Simulation summary

1. Ga2IrO6 in Pnnm, #58: r²SCAN ΔHf -1.36 eV/atom
2. Pb8Sn7IrTe16 in Cm, #8: r²SCAN+rVV10 ΔHf -0.30 eV/atom
3. Ti(CO3)2 in P-3, #147: r²SCAN+rVV10 ΔHf -2.01 eV/atom
4. Gd2FeSbO7 in Imma: r²SCAN+U ΔHf -2.75 eV/atom
5. Ta4GaSi in I422, #97: r²SCAN ΔHf -0.45 eV/atom
6. Y15AuSi16 in Cmm2, #35: r²SCAN ΔHf -0.82 eV/atom
7. NiSnS in Pca21, #29: r²SCAN+rVV10 ΔHf -0.46 eV/atom
8. Ti4Hg2N in Fd-3m, #227, no spin: r²SCAN+rVV10 ΔHf -0.56 eV/atom